We ran a model fitted to full electron-phonon transport (PBEsol, on bands fitted to HSE06's) on NaZnP (P4/nmm) and found that its best power factor with electrons, as a mean over directions, by a model fitted to full matrix elements is 5.3 μW/(cm K²).